First-principles data

We ran HSE06 on UTlBr5 (C2/c) and found that its computed minimum direct band gap is 3.13 eV.

We ran r2SCAN on Pt3CoFe (P21/m) and found that its magnetic moment at the Fe site is 3.39 μ_B and its magnetic moment at the Co site is 2.16 μ_B.

We ran r2SCAN on In8IrY2 (P4/mmm) and found that its Y 4d electron count per atom (filled states) is 2.4, its occupied Y 4d band centre relative to EF is -2.36 eV, its Ir 5d electron count per atom (filled states) is 8.2, its occupied Ir 5d band centre relative to EF is -2.77 eV, its In 5s electron count per atom (filled states) is 1.1 and its occupied In 5s band centre relative to EF is -5.85 eV.

When TiInPbBr6 (P1) is calculated with r2SCAN+U+rVV10, the hole effective mass at 22° from [11−1] is 1.5 m₀, the hole effective mass at 25° from [1−11] is 2.2 m₀ and the hole effective mass at 11° from [111] is 6.2 m₀.

We ran r2SCAN+rVV10 on AuNiTe2 (R-3m) and found that its electronic DOS at the Fermi energy is 0.25 per eV per atom.

When zinc aluminum telluride (Fd-3m) is calculated with r2SCAN+rVV10, the electron effective mass m* is 0.47 m₀.

When RuWB (Pnma) is calculated with r2SCAN, the mean atomic volume is 11.7 Å3/atom.

We ran r2SCAN+rVV10 on Pu2URb3Se6 (C2/m) and found that its size of the spin moment per uranium atom with spin-orbit interaction included is 2.44 μ_B, its size of the spin moment per plutonium atom with spin-orbit interaction included is 4.73 μ_B and its net spin magnetisation including spin-orbit coupling is 12.58 μB per formula unit.

We ran r2SCAN on Fe10ZrHf (Pmmm) and found that its electric field gradient (EFG) Vzz at hafnium nuclei is 25.7 ×10²¹ V/m², its asymmetry parameter of the electric field gradient at Hf is 0.01, its Hf NQCC (absolute value) is 2093 MHz, its highest-frequency Hf NQR line is 449 MHz, its electric field gradient (EFG) Vzz at zirconium nuclei is 10.0 ×10²¹ V/m² and its asymmetry parameter of the electric field gradient at Zr is 0.01.

We ran r2SCAN+rVV10 on C10H13N5OS (C2) and found that its electric field gradient (EFG) Vzz at oxygen nuclei is 17.5 ×10²¹ V/m², its asymmetry parameter of the electric field gradient at O is 0.76, its O NQCC (absolute value) is 10.8 MHz, its highest-frequency O NQR line is 2.98 MHz, its electric field gradient (EFG) Vzz at sulfur nuclei is 22.4 ×10²¹ V/m² and its asymmetry parameter of the electric field gradient at S is 0.46.

We ran r2SCAN+rVV10 on C10H8Cl2MnN2 (Pban) and found that its N 2p electron count per atom (filled states) is 3.4, its mean energy of the filled nitrogen 2p states measured from the valence band edge is -5.23 eV, its H 1s electron count per atom (filled states) is 0.7, its mean energy of the filled hydrogen 1s states measured from the valence band edge is -6.85 eV, its Mn 3d electron count per atom (filled states) is 5.2 and its mean energy of the filled manganese 3d states measured from the valence band edge is -2.14 eV.

When Al8SiO14 (Pmc21) is calculated with r2SCAN, the computed minimum direct band gap is 4.04 eV.